First-principles data

MgBe2H6 (C2) / r2SCANh / E_form: -0.13 eV/atom
LiZrNi2H6 (P4/mmm) / DFT-PBEsol / E_form: -0.41 eV/atom
orthorhombic SrAlON (I212121) / r2SCAN+rVV10 / E_form: -2.17 eV/atom
CaIrP (P213) / DFT (r2SCAN) / E_form: -1.13 eV/atom